{"compound": "Pt3CrTe8", "space_group": "C2/m", "method": "r²SCAN+rVV10", "remark": "metallic, and in good metals electrons carry most of the heat", "bulk modulus divided by modulus of rigidity": 1.67, "P-wave velocity V_P [km/s]": 3.07, "transverse sound velocity [km/s]": 1.77, "average sound velocity [km/s]": 1.97, "Debye temperature [K]": 199, "lower limit of lattice thermal conductivity [W/(m K)]": 0.42}
{"compound": "Na2Zn2O3", "space_group": "P43212", "method": "DFT-r2SCAN", "bulk modulus divided by modulus of rigidity": 2.65, "P-wave velocity V_P [km/s]": 5.57, "transverse sound velocity [km/s]": 2.79, "average sound velocity [km/s]": 3.13, "Debye temperature [K]": 400, "lower limit of lattice thermal conductivity [W/(m K)]": 1.1}
{"compound": "Mg4Au2Zn", "space_group": "R-3m", "method": "DFT-r2SCAN", "remark": "metallic, and in good metals electrons carry most of the heat", "bulk modulus divided by modulus of rigidity": 2.49, "P-wave velocity V_P [km/s]": 3.91, "transverse sound velocity [km/s]": 2.00, "average sound velocity [km/s]": 2.24, "Debye temperature [K]": 250, "lower limit of lattice thermal conductivity [W/(m K)]": 0.62}
{"compound": "Ba5SrIn6", "space_group": "Immm", "method": "DFT-r2SCAN", "remark": "metallic, and in good metals electrons carry most of the heat", "bulk modulus divided by modulus of rigidity": 1.56, "P-wave velocity V_P [km/s]": 2.89, "transverse sound velocity [km/s]": 1.70, "average sound velocity [km/s]": 1.88, "Debye temperature [K]": 166, "lower limit of lattice thermal conductivity [W/(m K)]": 0.31}
{"compound": "Sr2YNbO6", "space_group": "C2/m", "method": "DFT-r2SCAN", "bulk modulus divided by modulus of rigidity": 2.08, "P-wave velocity V_P [km/s]": 6.75, "transverse sound velocity [km/s]": 3.65, "average sound velocity [km/s]": 4.08, "Debye temperature [K]": 502, "lower limit of lattice thermal conductivity [W/(m K)]": 1.3}
{"compound": "Ir2CrAl", "space_group": "I4/mmm", "method": "DFT-r2SCAN", "remark": "metallic, and in good metals electrons carry most of the heat", "bulk modulus divided by modulus of rigidity": 1.86, "P-wave velocity V_P [km/s]": 5.53, "transverse sound velocity [km/s]": 3.09, "average sound velocity [km/s]": 3.44, "Debye temperature [K]": 429, "lower limit of lattice thermal conductivity [W/(m K)]": 1.1}
{"compound": "Zr9Mo4Ni", "space_group": "P63/mmc", "method": "DFT-r2SCAN", "remark": "metallic, and in good metals electrons carry most of the heat", "bulk modulus divided by modulus of rigidity": 3.46, "P-wave velocity V_P [km/s]": 5.01, "transverse sound velocity [km/s]": 2.29, "average sound velocity [km/s]": 2.58, "Debye temperature [K]": 282, "lower limit of lattice thermal conductivity [W/(m K)]": 0.72}
{"compound": "Pb3Cu3(PO4)4", "space_group": "C2/c", "method": "DFT-r2SCAN", "bulk modulus divided by modulus of rigidity": 2.19, "P-wave velocity V_P [km/s]": 4.45, "transverse sound velocity [km/s]": 2.37, "average sound velocity [km/s]": 2.65, "Debye temperature [K]": 331, "lower limit of lattice thermal conductivity [W/(m K)]": 0.90}
{"compound": "Zr4TiSiSb2", "space_group": "I4/mcm", "method": "DFT-r2SCAN", "remark": "metallic, and in good metals electrons carry most of the heat", "bulk modulus divided by modulus of rigidity": 1.90, "P-wave velocity V_P [km/s]": 5.54, "transverse sound velocity [km/s]": 3.08, "average sound velocity [km/s]": 3.43, "Debye temperature [K]": 375, "lower limit of lattice thermal conductivity [W/(m K)]": 0.88}
{"compound": "CsCl-type GdRh", "method": "DFT-r2SCAN", "remark": "metallic, and in good metals electrons carry most of the heat", "bulk modulus divided by modulus of rigidity": 3.32, "P-wave velocity V_P [km/s]": 3.81, "transverse sound velocity [km/s]": 1.76, "average sound velocity [km/s]": 1.99, "Debye temperature [K]": 216, "lower limit of lattice thermal conductivity [W/(m K)]": 0.55, "experimental value": "Debye temperature 198 K (CsCl type, polycrystal, calorimetric, heat pulse calorimetry)"}
{"compound": "SrCaMnO4", "space_group": "I4mm", "method": "r²SCAN+U", "bulk modulus divided by modulus of rigidity": 1.63, "P-wave velocity V_P [km/s]": 7.44, "transverse sound velocity [km/s]": 4.32, "average sound velocity [km/s]": 4.80, "Debye temperature [K]": 621, "lower limit of lattice thermal conductivity [W/(m K)]": 1.7}
{"compound": "AgPdF4", "space_group": "P21/c", "method": "DFT-r2SCAN", "bulk modulus divided by modulus of rigidity": 3.36, "P-wave velocity V_P [km/s]": 3.78, "transverse sound velocity [km/s]": 1.75, "average sound velocity [km/s]": 1.97, "Debye temperature [K]": 246, "lower limit of lattice thermal conductivity [W/(m K)]": 0.71}